DFT results

SG4 run on SrPd7 (Fm-3m) finished: enthalpy of formation = -0.11 eV atom⁻¹